Calculated properties

r2SCAN meta-GGA gives a (10-1) slab of Sc6Se5S in C2/m, monoclinic a surface energy of 0.60 J/m².
r2SCAN meta-GGA gives a (10-10) slab of C14 Laves phase Mo2Ni3Si a surface energy of 2.92 J/m².
DFT (PBEsol) gives a (0001) slab of La7GaTi8Sb8O48 in P312, trigonal a surface energy of 1.04 J/m².
r2SCAN meta-GGA predicts that a (101) slab of Li2SrTa2O7 in I4/mmm, tetragonal has a surface energy of 1.18 J/m².
r2SCAN meta-GGA predicts that a (331) slab of MgAgAs-type HfNiSn (NSP calculation) (remark: may be polar) has a surface energy of 2.17 J/m².
r2SCAN meta-GGA predicts that the (100) surface of V20FeSi4C7 in Cmm2 has a surface energy of 2.84 J/m².
RPBE predicts that a (30-31) slab of CeCo3Cu2 in P6/mmm, hexagonal has a surface energy of 1.40 J/m².
r2SCAN meta-GGA predicts that a (113) slab of LaRhC2 in P41, tetragonal has a surface energy of 1.37 J/m².
r2SCAN meta-GGA gives a (211) slab of Fe4Al3Si in I4/mmm, tetragonal a surface energy of 1.93 J/m².
r2SCAN meta-GGA predicts that a (118) slab of Sr2Pt7ZnP3 in I-4m2, tetragonal has a surface energy of 1.13 J/m².
r2SCAN+rVV10 gives a (001) slab of PdAl31Bi16Sb16 in C2, monoclinic a surface energy of 0.83 J/m².
r2SCAN+rVV10 gives a (10-2) slab of AcSiSe3 in P21/c, monoclinic a surface energy of 0.51 J/m².
r2SCAN meta-GGA gives a (001) slab of Ruddlesden–Popper Sr3Ti2O7 in I4/mmm, tetragonal a surface energy of 0.73 J/m².
r2SCAN meta-GGA predicts that a (100) slab of alpha-HfW2O8 has a surface energy of 0.64 J/m².
r2SCAN+rVV10 gives a (110) slab of CaAl4 in I4/mmm, tetragonal a surface energy of 0.97 J/m².
r2SCAN meta-GGA predicts that a (100) slab of FeTaO4 in I41md, tetragonal has a surface energy of 0.83 J/m².
r2SCAN meta-GGA gives a (31-1) slab of Cu2ZnGeTe2S2 in C2, monoclinic (remark: may be polar) a surface energy of 0.43 J/m².
r2SCAN meta-GGA predicts that a (21-31) slab of CaRh3B2 in P6/mmm, hexagonal has a surface energy of 1.97 J/m².
r2SCAN meta-GGA gives a (10-13) slab of Pd4PbSb3 in P-6m2, hexagonal a surface energy of 0.77 J/m².
r2SCAN meta-GGA predicts that a (131) slab of Mg2Rh3Ga in Cmmm, orthorhombic has a surface energy of 1.78 J/m².
r2SCAN meta-GGA gives a (11-21) slab of Sc2NiSi3 in P6/mmm, hexagonal (NSP calculation) a surface energy of 1.54 J/m².
r2SCAN+rVV10 predicts that a (101) slab of β-CsBiS2 has a surface energy of 0.33 J/m².
r2SCAN meta-GGA gives a (10-14) slab of double perovskite La2MgGeO6 a surface energy of 1.22 J/m².
r2SCAN+U predicts that a (110) slab of Zn16VW7O32 in C2, monoclinic has a surface energy of 0.45 J/m².